transition-state theory with Eckart tunneling on PW6B95-D3(BJ)//ωB97X-D3(BJ) run on gas-phase oxidative addition Ir(hfac)(CO)2 + CH3OH → IrH(CH3O)(hfac)(CO)2, hfac = 1,1,1,5,5,5-hexafluoropentane-2,4-dionate, hfac: hexafluoroacetylacetonate (remark: the same calculation in ωB97M-V missed its lab check on rates; may be far slower at low pressure) finished: base-10 logarithm of the limiting high-pressure rate constant k∞ in cm³ molecule⁻¹ s⁻¹ at 100 °C = -36.7, base-10 logarithm of the limiting high-pressure rate constant k∞ in cm³ molecule⁻¹ s⁻¹ at 200 °C = -32.1, base-10 logarithm of the limiting high-pressure rate constant k∞ in cm³ molecule⁻¹ s⁻¹ at 300 °C = -29.0, base-10 logarithm of the limiting high-pressure rate constant k∞ in cm³ molecule⁻¹ s⁻¹ at 400 °C = -26.8
transition-state theory with Eckart tunneling on PBE0-D3(BJ)//ωB97X-D3(BJ) run on gas-phase Ru(cod)(CO)2 + SiH2Cl2 oxidative addition yielding RuH(SiHCl2)(cod)(CO)2, cod: 1,5-cyclooctadiene (remark: the same calculation in ωB97M-V missed its lab check on rates; overstated, as the saddle lies below the reactants; may be far slower at low pressure) finished: base-10 logarithm of the limiting high-pressure rate constant k∞ in cm³ molecule⁻¹ s⁻¹ at 100 °C = -13.4, base-10 logarithm of the limiting high-pressure rate constant k∞ in cm³ molecule⁻¹ s⁻¹ at 200 °C = -13.9, base-10 logarithm of the limiting high-pressure rate constant k∞ in cm³ molecule⁻¹ s⁻¹ at 300 °C = -14.1, base-10 logarithm of the limiting high-pressure rate constant k∞ in cm³ molecule⁻¹ s⁻¹ at 400 °C = -14.3
transition-state theory with Eckart tunneling on ωB97M-V//ωB97X-D3(BJ) run on gas-phase ligand exchange TaH3Cp2 + Al(CH3)3 → TaH2(CH3)Cp2 + AlH(CH3)2 (remark: not checked against measurements) finished: base-10 logarithm of the limiting high-pressure rate constant k∞ in cm³ molecule⁻¹ s⁻¹ at 100 °C = -32.3, base-10 logarithm of the limiting high-pressure rate constant k∞ in cm³ molecule⁻¹ s⁻¹ at 200 °C = -28.8, base-10 logarithm of the limiting high-pressure rate constant k∞ in cm³ molecule⁻¹ s⁻¹ at 300 °C = -26.5, base-10 logarithm of the limiting high-pressure rate constant k∞ in cm³ molecule⁻¹ s⁻¹ at 400 °C = -24.8
transition-state theory with Eckart tunneling on PW6B95-D3(BJ)//ωB97X-D3(BJ) run on (MeCp)Rh(chd) + CH3CH2OH gas-phase protolysis to Rh(CH3CH2O)(chd) + MeCpH, MeCpH: 1-methylcyclopentadiene, chd: 1,3-cyclohexadiene (remark: the same calculation in ωB97M-V missed its lab check on rates) finished: base-10 logarithm of the limiting high-pressure rate constant k∞ in cm³ molecule⁻¹ s⁻¹ at 100 °C = -34.5, base-10 logarithm of the limiting high-pressure rate constant k∞ in cm³ molecule⁻¹ s⁻¹ at 200 °C = -30.5, base-10 logarithm of the limiting high-pressure rate constant k∞ in cm³ molecule⁻¹ s⁻¹ at 300 °C = -27.8, base-10 logarithm of the limiting high-pressure rate constant k∞ in cm³ molecule⁻¹ s⁻¹ at 400 °C = -25.9
transition-state theory with Eckart tunneling on PW6B95-D3(BJ)//ωB97X-D3(BJ) run on gas-phase oxidative addition NbCp(CO)3 + SiH2Cl2 → NbH(SiHCl2)Cp(CO)3 (remark: the same calculation in ωB97M-V missed its lab check on rates; in ωB97M-V at 300 °C it's limited by collisions, so only an upper bound; overstated, as the saddle lies below the reactants; may be far slower at low pressure) finished: base-10 logarithm of the limiting high-pressure rate constant k∞ in cm³ molecule⁻¹ s⁻¹ at 100 °C = -9.6, base-10 logarithm of the limiting high-pressure rate constant k∞ in cm³ molecule⁻¹ s⁻¹ at 200 °C = -9.5, base-10 logarithm of the limiting high-pressure rate constant k∞ in cm³ molecule⁻¹ s⁻¹ at 300 °C = -9.5, base-10 logarithm of the limiting high-pressure rate constant k∞ in cm³ molecule⁻¹ s⁻¹ at 400 °C = -9.5
transition-state theory with Eckart tunneling on r2SCAN-D4//ωB97X-D3(BJ) run on the gas-phase abstraction Ti(CH3)Cl3 + SiCl3 → Ti(CH3)Cl2 + SiCl4 (remark: not checked against measurements) finished: base-10 logarithm of the limiting high-pressure rate constant k∞ in cm³ molecule⁻¹ s⁻¹ at 100 °C = -16.7, base-10 logarithm of the limiting high-pressure rate constant k∞ in cm³ molecule⁻¹ s⁻¹ at 200 °C = -16.5, base-10 logarithm of the limiting high-pressure rate constant k∞ in cm³ molecule⁻¹ s⁻¹ at 300 °C = -16.4, base-10 logarithm of the limiting high-pressure rate constant k∞ in cm³ molecule⁻¹ s⁻¹ at 400 °C = -16.2
transition-state theory with Eckart tunneling on PBE0-D3(BJ)//ωB97X-D3(BJ) run on bimolecular gas-phase abstraction step CH3 + RuCl4 → CH3Cl + RuCl3 (remark: not checked against measurements; a ground state's spin is unsure; needs a change of spin, so may be far slower; another path, which needs no crossing of spins, may set the rate; overstated, as the saddle lies below the reactants) finished: log10 of the second-order rate constant (cm^3 molecule^-1 s^-1) for the S = 3/2 pathway at 100 °C in the infinite-pressure limit = -9.2, log10 of the second-order rate constant (cm^3 molecule^-1 s^-1) for the S = 3/2 pathway at 200 °C in the infinite-pressure limit = -9.2, log10 of the second-order rate constant (cm^3 molecule^-1 s^-1) for the S = 3/2 pathway at 300 °C in the infinite-pressure limit = -9.2, log10 of the second-order rate constant (cm^3 molecule^-1 s^-1) for the S = 3/2 pathway at 400 °C in the infinite-pressure limit = -9.3
transition-state theory with Eckart tunneling on PW6B95-D3(BJ)//ωB97X-D3(BJ) run on gas-phase ligand exchange NiCl2 + Si(CH3)3(N(CH3)2) → Ni(N(CH3)2)Cl + SiCl(CH3)3 (remark: not checked against measurements; the pair may be trapped as a complex) finished: base-10 logarithm of the limiting high-pressure rate constant k∞ in cm³ molecule⁻¹ s⁻¹ at 100 °C = -18.5, base-10 logarithm of the limiting high-pressure rate constant k∞ in cm³ molecule⁻¹ s⁻¹ at 200 °C = -17.8, base-10 logarithm of the limiting high-pressure rate constant k∞ in cm³ molecule⁻¹ s⁻¹ at 300 °C = -17.3, base-10 logarithm of the limiting high-pressure rate constant k∞ in cm³ molecule⁻¹ s⁻¹ at 400 °C = -16.9
transition-state theory with Eckart tunneling on PW6B95-D3(BJ)//ωB97X-D3(BJ) run on the gas-phase oxidative addition PtCl2(CO) + PH3 → PtH(PH2)Cl2(CO) (remark: the same calculation in ωB97M-V missed its lab check on rates; in ωB97M-V at 300 °C it's limited by collisions, so only an upper bound; overstated, as the saddle lies below the reactants; may be far slower at low pressure; the pair may be trapped as a complex) finished: base-10 logarithm of the limiting high-pressure rate constant k∞ in cm³ molecule⁻¹ s⁻¹ at 100 °C = -9.4, base-10 logarithm of the limiting high-pressure rate constant k∞ in cm³ molecule⁻¹ s⁻¹ at 200 °C = -9.3, base-10 logarithm of the limiting high-pressure rate constant k∞ in cm³ molecule⁻¹ s⁻¹ at 300 °C = -9.3, base-10 logarithm of the limiting high-pressure rate constant k∞ in cm³ molecule⁻¹ s⁻¹ at 400 °C = -9.3
transition-state theory with Eckart tunneling on PBE0-D3(BJ)//ωB97X-D3(BJ) run on gas-phase silylation reaction CoCl2 + Si2H6 → Co(SiH3)Cl + SiH3Cl (remark: not checked against measurements) finished: base-10 logarithm of the limiting high-pressure rate constant k∞ in cm³ molecule⁻¹ s⁻¹ at 100 °C = -22.7, base-10 logarithm of the limiting high-pressure rate constant k∞ in cm³ molecule⁻¹ s⁻¹ at 200 °C = -20.7, base-10 logarithm of the limiting high-pressure rate constant k∞ in cm³ molecule⁻¹ s⁻¹ at 300 °C = -19.4, base-10 logarithm of the limiting high-pressure rate constant k∞ in cm³ molecule⁻¹ s⁻¹ at 400 °C = -18.4
transition-state theory with Eckart tunneling on r2SCAN-D4//ωB97X-D3(BJ) run on protonolysis reaction SnH2(CH3)2(g) + H2(g) → SnH3(CH3)(g) + CH4(g) (remark: the same calculation in ωB97M-V missed its lab check on rates) finished: base-10 logarithm of the limiting high-pressure rate constant k∞ in cm³ molecule⁻¹ s⁻¹ at 100 °C = -46.1, base-10 logarithm of the limiting high-pressure rate constant k∞ in cm³ molecule⁻¹ s⁻¹ at 200 °C = -39.8, base-10 logarithm of the limiting high-pressure rate constant k∞ in cm³ molecule⁻¹ s⁻¹ at 300 °C = -35.1, base-10 logarithm of the limiting high-pressure rate constant k∞ in cm³ molecule⁻¹ s⁻¹ at 400 °C = -31.6
transition-state theory with Eckart tunneling on CCSD(T)//ωB97X-D3(BJ) run on the gas-phase protolysis TiF4 + HBr → TiBrF3 + HF (remark: the same calculation in ωB97M-V missed its lab check on rates; its basis overbinds saddles with such heavy atoms, so the barrier is probably too low) finished: base-10 logarithm of the limiting high-pressure rate constant k∞ in cm³ molecule⁻¹ s⁻¹ at 100 °C = -19.9, base-10 logarithm of the limiting high-pressure rate constant k∞ in cm³ molecule⁻¹ s⁻¹ at 200 °C = -18.4, base-10 logarithm of the limiting high-pressure rate constant k∞ in cm³ molecule⁻¹ s⁻¹ at 300 °C = -17.3, base-10 logarithm of the limiting high-pressure rate constant k∞ in cm³ molecule⁻¹ s⁻¹ at 400 °C = -16.6
transition-state theory with Eckart tunneling on PBE0-D3(BJ)//ωB97X-D3(BJ) run on gas-phase reaction of RhH(PF3)3 with HCl giving the oxidative-addition product RhH2Cl(PF3)3 (remark: the same calculation in ωB97M-V missed its lab check on rates; may be far slower at low pressure) finished: base-10 logarithm of the limiting high-pressure rate constant k∞ in cm³ molecule⁻¹ s⁻¹ at 100 °C = -15.4, base-10 logarithm of the limiting high-pressure rate constant k∞ in cm³ molecule⁻¹ s⁻¹ at 200 °C = -15.0, base-10 logarithm of the limiting high-pressure rate constant k∞ in cm³ molecule⁻¹ s⁻¹ at 300 °C = -14.7, base-10 logarithm of the limiting high-pressure rate constant k∞ in cm³ molecule⁻¹ s⁻¹ at 400 °C = -14.5
transition-state theory with Eckart tunneling on PW6B95-D3(BJ)//ωB97X-D3(BJ) run on gas-phase reaction of Ru(PF3)4 with HCl giving the oxidative-addition product RuHCl(PF3)4 (remark: the same calculation in ωB97M-V missed its lab check on rates; overstated, as the saddle lies below the reactants; may be far slower at low pressure) finished: base-10 logarithm of the limiting high-pressure rate constant k∞ in cm³ molecule⁻¹ s⁻¹ at 100 °C = -9.6, base-10 logarithm of the limiting high-pressure rate constant k∞ in cm³ molecule⁻¹ s⁻¹ at 200 °C = -10.1, base-10 logarithm of the limiting high-pressure rate constant k∞ in cm³ molecule⁻¹ s⁻¹ at 300 °C = -10.6, base-10 logarithm of the limiting high-pressure rate constant k∞ in cm³ molecule⁻¹ s⁻¹ at 400 °C = -11.0
transition-state theory with Eckart tunneling on r2SCAN-D4//ωB97X-D3(BJ) run on ligand-exchange pathway from WO2Cl2 + BBr3 to WO2BrCl + BBr2Cl in the gas phase (remark: not checked against measurements) finished: base-10 logarithm of the limiting high-pressure rate constant k∞ in cm³ molecule⁻¹ s⁻¹ at 100 °C = -20.5, base-10 logarithm of the limiting high-pressure rate constant k∞ in cm³ molecule⁻¹ s⁻¹ at 200 °C = -19.5, base-10 logarithm of the limiting high-pressure rate constant k∞ in cm³ molecule⁻¹ s⁻¹ at 300 °C = -18.7, base-10 logarithm of the limiting high-pressure rate constant k∞ in cm³ molecule⁻¹ s⁻¹ at 400 °C = -18.2
transition-state theory with Eckart tunneling on ωB97M-V//ωB97X-D3(BJ) run on the gas-phase oxidative addition Ni(CO)3 + H2S → NiH(SH)(CO)3 (remark: this method missed its lab check on rates; may be far slower at low pressure) finished: base-10 logarithm of the limiting high-pressure rate constant k∞ in cm³ molecule⁻¹ s⁻¹ at 100 °C = -26.9, base-10 logarithm of the limiting high-pressure rate constant k∞ in cm³ molecule⁻¹ s⁻¹ at 200 °C = -24.0, base-10 logarithm of the limiting high-pressure rate constant k∞ in cm³ molecule⁻¹ s⁻¹ at 300 °C = -22.0, base-10 logarithm of the limiting high-pressure rate constant k∞ in cm³ molecule⁻¹ s⁻¹ at 400 °C = -20.6